First-principles data

Compound	Symmetry	System	Theory	Remark	Result
ZnMgSeTe	R3m	neutral zinc-site vacancy, 28 atoms per supercell, pure elements as reference	hybrid DFT (HSE06)	doubtful: it includes the strain energy of another functional's geometry	defect formation energy 3.74 eV
Al2GaInP4	P-4m2	lead at the aluminum position (site 3 of 3), 1 of 8 replaced	DFT (r2SCAN)	-	lattice constant a 3.971 Å; lattice constant c 22.59 Å; mean distance from the doped site to its 4 nearest neighbours 2.687 Å; change in volume per atom 2.744 %
Au2Sr2PAs(11-20) slab	P-6m2	slab thickness = 6.6 Å	hybrid DFT (HSE06)	-	calculated band gap 0.44 eV
Mo15Nb	Pm-3m	neutral molybdenum-site vacancy (site 3 of 4), supercell size: 32 atoms	DFT (PBEsol)	-	density of states within about 0.4 eV of the Fermi level 0.629 states/eV per atom
SnMnY2O6	R3	neutral oxygen-site vacancy (site 2 of 2), supercell size: 40 atoms	DFT (r2SCAN)	-	net spin moment of the cell 20 μB; largest spin moment on one atom 4.311 μB
IrLaSr	P3m1	neutral iridium-site vacancy, 27 atoms per supercell, pure elements as reference	DFT (PBEsol)	-	defect formation energy 0.55 eV
AlAg4Mg3	R-3m	neutral silver-site vacancy (14-fold site), 32 atoms per supercell, pure elements as reference	PET-MAD-S 1.6 (machine-learned potential)	-	defect formation energy 0.67 eV
Zn2ZrSc	Fm-3m	neutral zinc on the scandium site, supercell size: 32 atoms	DFT-LDA	-	density of states within about 0.4 eV of the Fermi level 0.790 states/eV per atom
CaBa2SeO6(110) slab	Fm-3m	slab thickness = 5.8 Å	hybrid DFT (HSE06)	-	calculated band gap 3.05 eV
Al4Sc4GaYN10	C2	-	DFT (r2SCAN)	-	energy of formation -1.58 eV/atom
Al4CO4	Cmc21	molybdenum at the aluminum position (site 1 of 3), 1 of 24 replaced	SCAN+rVV10	-	net spin moment of the cell 0.999 μB; largest spin moment on one atom 0.711 μB
Ti6Na2O13	C2/m	neutral oxygen-site vacancy (site 2 of 7), 42 atoms per supercell, pure elements as reference	DFT (PBEsol)	doubtful	defect formation energy 5.60 eV
InCdCsP2	C2/m	sulfur at the phosphorus position (3-fold site), 1 of 12 replaced	DFT (r2SCAN)	-	lattice constant a 13.97 Å; lattice constant b 4.460 Å; lattice constant c 10.18 Å; mean distance from the doped site to its 3 nearest neighbours 2.689 Å; change in volume per atom 0.937 %
GaTeSiAs	P3m1	sheet, 1 layer	r²SCAN+D4	doubtful	ionization energy 5.63 eV
Zn4LaMg2	I4/mmm	-	optB88-vdW	-	energy of formation -0.24 eV/atom
Ta2HfC2(010) slab	Immm	slab thickness = 6.5 Å	WC	-	density of states within about 0.2 eV of the Fermi level 0.452 states/eV per atom